Calculated properties

We ran r2SCAN+rVV10 on the reaction Si-H + H2S → Si-SH + H2 of one molecule with one Si-H bond in hydrogenated amorphous silicon, with 10% H (modelled as H12Si108) (at one 1.5 Å bond picked for a low product, with the attacked Si bonded to 1 H and 3 Si, and the leaving H to 1 Si, with the molecule beside it, before it reacts) (remark: a learned potential made the glass; other bonds change too) and found that its r(Si_attacked–H_leaving) is 1.51 angstrom, its Si(attacked)–S(molecule) distance is 4.18 angstrom, its interatomic distance between the reacting molecule's S and the migrating H is 1.36 angstrom and its H···H separation (leaving atom to transferred atom) is 2.09 angstrom.
When an O self-interstitial complexed with Sn at the In position in bixbyite In2O3 (charge 0, spin 1/2, on the In site with 6 O at a mean 2.19 Å, about C1 symmetry, nucleus: In with 6 O at 2.12 to 2.28 Å, 2.53 Å from the atom with the most spin) is calculated with PBEsol on HSE06 geometries (remark: this charge is never the stable one), the indium-115 quadrupole coupling constant eQV_zz/h is 154 MHz and the net spin within the atom's Voronoi cell is 0.005 electrons.
When gaseous LaOCl (name: chlorooxolanthanum) is calculated with binary-encounter-Bethe (BEB) theory on G0W0 levels//ωB97X-D3(BJ) (remark: not checked against measurements), the total electron ionization (EI) cross-section maximum is 12.2 Å² and the E(σ_max) for electron-impact ionization is 68 eV.
We ran DD-r2SCAN on a N interstitial complexed with substitutional Te in diamond cubic Si in Fd-3m (in its lowest form at each charge) and found that its lowest of the three principal elastic dipole components, charge +1, Fermi level pinned to the VBM (positive = lattice dilation) is 8.5 eV, its second-largest principal value of the elastic dipole tensor Pij at q = +1 with the Fermi level at the valence band edge (positive sign for expansion) is 8.8 eV and its largest principal value of the elastic dipole tensor in charge state +1 with the Fermi level at the VBM (positive for lattice expansion) is 23.4 eV.
When TiI4 adsorbed on the CH3CH(CH2)CH3-precovered Al-terminated Al3Ti(110) surface (3.6 CH3CH(CH2)CH3/nm²) (1.4 nm² cell) is calculated with optB88-vdW//rev-vdW-DF2 (remark: a rough estimate, and no saddle; the path's top lies elsewhere), the ΔE_pen of the molecule through the layer, relative to the free gas-phase molecule is 0.82 eV.
When the deprotonation of [WO2(H3SiO4)2(H2O)2] to [WO2(H3SiO4)2(OH)(H2O)]⁻ and H⁺ in aqueous solution (ligand, in any protonation state: silicate) is calculated with ωB97M-V/SMD//B3LYP-D4 with 12 explicit outer waters (remark: this method missed its lab check; the method's mean absolute error on like measurements is 1.6 log units), the pKa value at 25 °C is 4.7 and the ΔG°_rxn(25 °C) is 27.0 kJ mol⁻¹.
When a shorted capacitor of wurtzite Al0.67Sc0.33N (0001) between Ti-ended TiN(111) electrodes (8 cation planes thick, ordered alloy with zigzag chains of the rarer cation, rock-salt TiN strained to fit the film, abrupt single-domain model, with Ru in place of the metal of the electrode's first plane at its top interface, polarized toward the top interface) is calculated with TASK on r2SCAN+rVV10 geometries (remark: not checked against measurements; the electrode is strained by up to 5.6%), the shift in the top-interface electron SBH from the unmodified interface's is 0.04 eV.
We ran LAK on r2SCAN geometries on a Ga atom (bonded to 4 O at 1.84 to 1.89 Å) in amorphous In-Ga-Zn-O (In:Ga:Zn = 3:2:1) (defect-free, quenched sample 6) (remark: such values missed their lab check; a learned potential made the glass) and found that its ⁷¹Ga QCC (C_Q) is -8.2 MHz.
When an N atom (bonded to 3 Si at 1.66 to 1.85 Å; 1.7 Å from the defect's centre; 3.6 Å into the amorphous Si3N4 from the interface at the N face (000-1) of GaN) at a Si dangling bond (backed by three N) (charge +1; 4.9 Å into the amorphous Si3N4 from the interface at the N face (000-1) of GaN) in a stack of Si3N4 on the polar faces of GaN is calculated with r2SCAN ΔSCF on HSE06 geometries (remark: atoms' shifts narrowly missed their lab check; one small model of the interface), the N 1s binding energy shift with respect to the same atom without the defect is 1.14 eV.
We ran HSE06 (partly with r2SCAN force constants) + T-matrix and Boltzmann transport on substitutional W in cubic diamond (C) (charge -1, 1 unpaired electron, no free-carrier scattering, 1e20 defects/cm³) (remark: the same calculation in r2SCAN missed its lab check on dopants that give free carriers; leaves out scattering by the defect's spin or reorientation; rough, as its electronic state depends on the k-points; the force constants are rough) and found that its κL (300 K, defect mass perturbation only) is 524 W m-1 K-1 and its lattice thermal conductivity at 300 K with defect scattering from force-constant changes only is 687 W m-1 K-1.
We ran DD-r2SCAN on a vacant N site complexed with C at the N position in beta-Si3N4 (on the N site with 3 Si neighbours at a mean 1.73 Å and the N site with 3 Si neighbours at a mean 1.74 Å, net spin 0 μB at charge +2 and 1 μB at charge +1, in a metastable form at charge +1) (remark: one charge is never the lowest (negative U)) and found that its E(1+/2+) - E_VBM is 1.99 eV and its E_CBM - E(1+/2+) is 4.96 eV.
When gaseous InC8H18NO in the saturated vapor over solid In2(C6H12NO)2(Me)4 (C6H12NO has SMILES CC([O-])=NC(C)(C)C) (molecular crystal, space group P-1, hypothetical packing copied from the Al analogue) is calculated with r2SCAN+rVV10//rev-vdW-DF2 (remark: the same calculation in rev-vdW-DF2 missed its lab check on differences between like compounds; melting and decomposition are ignored), the mol. frac. at temp. where VP is 1 Torr is 0.59.